Calculated properties

r²SCAN predicts that Ba2AlInO5 (space group Fmm2) has a ΔEf of -2.66 eV per atom. MACE-MPA-0 (machine-learned potential) predicts that Ta2Ti3CN4 (space group P3m1) has a lowest q = 0 optical phonon frequency ν_opt (minus sign if imaginary) of 58.59 cm-1. HISS gives In2AlSb3 (space group P3m1) a theoretical minimum direct energy gap of 1.112 eV. PET-OMat-S (machine-learned potential) predicts that RbTlInNbTe4 (space group I222) has a ΔEf of -0.47 eV per atom. LDA gives SrCaCd2Sn2 (space group P3m1) (remark: doubtful: it includes the strain energy of another functional's geometry) a ΔEf of -0.60 eV per atom. rSCAN predicts that VIrSn (space group F-43m) has a volume per atom of 18.4 Å3/atom. B1WC predicts that InGaAlN3 (space group P3m1) (-2% biaxial strain in the (11-20) plane) has a theoretical VBM–CBM gap of 1.98 eV. r²SCAN gives Ba2Y2LiAg3 (space group I4mm) (ε = -1.5% along [001], all other strain components zero) (remark: without LO-TO splitting) a highest Γ-point phonon frequency of 298 cm-1. revM06 gives Na2YCuI5Br (space group P1) a theoretical minimum direct energy gap of 5.875 eV. LDA+SOC predicts that AgCuSb (space group F-43m) has an electronic density of states near the Fermi level (within about 0.2 eV) of 0.345 states/eV per atom and a mean Fermi velocity ⟨vF⟩ of 9.428 10⁵ m/s. r2SCAN+D3(BJ) predicts that MgAl2Se4 (space group I-42m) (-1.5% biaxial strain in the (001) plane) has a total (electronic + ionic) dielectric constant of 7.4. PBEsol predicts that Sc2Ni2Ge (space group Immm) (+3% biaxial strain parallel to (010), zero out-of-plane strain) has an electronic density of states near the Fermi level (within about 0.2 eV) of 0.773 states/eV per atom, a strain energy of 23.18 meV atom⁻¹ and a mean in-plane stress σ∥ (positive = tensile) of 7.534 GPa. r²SCAN gives CsBiS2 (space group R3m) a length of lattice vector a of 4.172 Å, a lattice parameter c of 24.48 Å, a D_calc of 5.480 g cm⁻³, a ⟨dNN⟩ of 3.015 Å and a mean S–neighbor distance (3 nearest neighbors) of 2.865 Å. PBEsol predicts that KLiBeTe2 (space group P3m1) has a ΔEf of -0.69 eV per atom. r²SCAN predicts that ZrMoN (space group P4/nmm) (under 12 GPa) has an electronic density of states near the Fermi level (within about 0.2 eV) of 0.386 states/eV per atom. r²SCAN predicts that Ca2Cu4SeS3 (space group Cm) has a volume per atom of 17.7 Å3/atom. r²SCAN gives V2IrC (space group R3m) (+0.5% [11-20] uniaxial strain) a lowest q = 0 optical phonon frequency ν_opt (minus sign if imaginary) of 117.7 cm-1. LAK gives MgPbCdSnTe4 (space group P2/m) (remark: doubtful: it includes the strain energy of another functional's geometry) a ΔEf of -0.41 eV per atom. PBEsol predicts that Al8PAs5Sb2 (space group R3m) has a volume per atom of 24.0 Å3/atom. r2SCAN+D3(BJ) predicts that HfSn2Te6 (space group P-3m1) (+2% biaxial strain parallel to (0001), zero out-of-plane strain) has a lowest q = 0 optical phonon frequency ν_opt (minus sign if imaginary) of 12.86 cm-1. r²SCAN predicts that ordered MoGe0.25Sn0.75 (space group P-43m) has a ΔEf of 1.38 eV per atom. PBEsol predicts that KCO2H (space group Cmcm) has a lowest q = 0 optical phonon frequency ν_opt (minus sign if imaginary) of 65.47 cm-1, an average electronic part of the relative permittivity of 2.275 and a mean long-wavelength refractive index of 1.508. PET-OMat-S (machine-learned potential) gives L12 VPd3 (+0.75% [111] uniaxial strain) (remark: not the ground state; without LO-TO splitting) a highest Γ-point phonon frequency of 209 cm-1. PBEsol gives ZrNb3C3 (space group R3m) a theoretical VBM–CBM gap of 0.00 eV. PBEsol gives PdGa (space group Pnma) (on the lattice of PdSn) (remark: without LO-TO splitting) a highest Γ-point phonon frequency of 142 cm-1. PBEsol+DMFT gives K2CoF2Br2 (space group C2/m) (biaxial ε∥ = -1%, (001) plane) a theoretical VBM–CBM gap of 4.51 eV. HSE06 gives MgSb4O8 (space group P-1) a ΔEf of -1.33 eV per atom. SCAN predicts that TiCr5 (space group C2/m) (remark: doubtful: it includes the strain energy of another functional's geometry) has a ΔEf of 0.02 eV per atom. PBEsol+SOC predicts that NbMoSeTe3 (space group P3m1) (biaxial ε∥ = +3%, (0001) plane) has a total magnetic moment per atom of 0.01 μ_B/atom. r²SCAN gives cubic BaFeO3 (space group Pm-3m) (biaxial ε∥ = +2.4%, (111) plane) a theoretical VBM–CBM gap of 0.00 eV. HISS gives BaIr2Pd (space group R3m) an electronic density of states near the Fermi level (within about 0.2 eV) of 0.679 states/eV per atom and a mean Fermi velocity ⟨vF⟩ of 3.341 10⁵ m/s. PBEsol gives NaRb2TlI6 (space group R-3) (remark: doubtful) an average electronic part of the relative permittivity of 5.668 and a mean long-wavelength refractive index of 2.381.